{"compound": "FeTi", "space_group": "Pm-3m, No. 221", "system": "Ru_Fe, on 1 of 16 sublattice sites", "method": "SevenNet-0 (machine-learned potential)", "energy of substitution [eV]": -0.2}